Calculated properties

Task: estimate the LAK ΔSCF on r2SCAN geometries result for a Hf atom (bonded to 6 O at 2.04 to 2.50 Å and 1 N at 2.22 Å; bonded to the added N; 3.0 Å into the amorphous HfO2 from the electrode's outer plane) at interstitial N (0.9 Å outside the electrode's outer plane) in a stack of a-HfO2 with Pt(111) top and bottom electrodes (remark: atoms' shifts narrowly missed their lab check; one small model of the interface; the stack has a lower, rebuilt form; the oxide's binding energies are probably too high).
Answer: difference of the Hf 4f binding energy from that of gaseous HfF4 (the solid's counted from the Fermi level, and the gas's from the vacuum level) -9.45 eV

Task: estimate the PBEsol ΔSCF on r2SCAN geometries result for a Hf atom (bonded to 1 H at 2.04 Å and 6 O at 2.06 to 2.26 Å; bonded to the added H; 2.9 Å into the orthorhombic Hf0.5Zr0.5O2 from the electrode's outer plane that the polarization points towards) at interstitial H (1.4 Å outside the electrode's outer plane that the polarization points towards) in a stack of orthorhombic Hf0.5Zr0.5O2 between W(001) electrodes (remark: atoms' shifts narrowly missed their lab check; one small model of the interface; a final state screened by an electron from the metal, up to 1 eV under the poorly screened one; the oxide's binding energies are probably too high).
Answer: difference of the Hf 4f binding energy from that of gaseous HfF4 (the solid's counted from the Fermi level, and the gas's from the vacuum level) -8.81 eV

Q: What does PBEsol ΔSCF on r2SCAN geometries give for a Hf atom (bonded to 6 O at 1.97 to 2.37 Å and 1 N at 2.19 Å; 2.2 Å from the defect's centre; 2.7 Å into the amorphous HfO2 from the electrode's outer plane) at an O vacancy (2.0 Å into the amorphous HfO2 from the electrode's outer plane) in a stack of amorphous HfO2 between TaN(001) electrodes with 4.8 more O per nm² (remark: atoms' shifts narrowly missed their lab check; one small model of the interface; the stack has a lower, rebuilt form; includes a wider rearrangement of the stack; atoms move off their sites; a final state screened by an electron from the metal, up to 1 eV under the poorly screened one; the oxide's binding energies are probably too high)?
A: The difference of the Hf 4f binding energy from that of gaseous HfF4 (the solid's counted from the Fermi level, and the gas's from the vacuum level) is -8.66 eV.